Computed values

DFT (r2SCAN) run on La4SnSe3 (space group I4/mmm) finished: formation energy = -1.95 eV per atom
SCAN0 run on HfMg2O4 (space group #55) finished: computed band gap = 7.05 eV
DFT (r2SCAN) run on Sr2Li2PSb (space group #187) finished: electron effective mass = 0.42 electron masses
SCAN run on Al2Cr (space group #191) finished: density of states within about 0.2 eV of the Fermi level = 0.602 states/eV per atom, mean Fermi velocity = 2.706 10⁵ m/s